{"formula": "NaLiCe2S4", "sg": "No. 74", "xc": "DFT (r2SCAN)", "volume [Å^3/atom]": 24}
{"formula": "NbZnGa", "sg": "Amm2", "xc": "DFT (r2SCAN)", "volume [Å^3/atom]": 15}
{"formula": "FrHgAmSe3", "sg": "No. 63", "xc": "r²SCAN+rVV10", "volume [Å^3/atom]": 32}
{"formula": "YScNi2Al4", "sg": "No. 38", "xc": "DFT (r2SCAN)", "volume [Å^3/atom]": 17}
{"formula": "C8H12CuN4O6V2", "sg": "No. 14", "xc": "r²SCAN+rVV10", "volume [Å^3/atom]": 10}
{"formula": "Y4Ru7Ge6", "sg": "Im-3m", "xc": "DFT (r2SCAN)", "volume [Å^3/atom]": 17}
{"formula": "CrNi2Pd", "sg": "No. 123", "xc": "DFT (r2SCAN)", "volume [Å^3/atom]": 12}
{"formula": "AmHP4O12", "sg": "No. 2", "xc": "DFT (r2SCAN)", "volume [Å^3/atom]": 13}